Simulation summary

formula, symmetry, method, equilibrium volume predicted by a machine-learned interatomic potential [Å3/atom], "E_f (MLIP energies, MLIP-relaxed geometries) [eV/atom]", MLIP energy above competing phases (MLIP-relaxed structures) [meV per atom]
AlLa₂N₅W, P1, "the learned potential PET-MAD, at its own relaxed structure and not DFT's", 15.06, -1.326, 135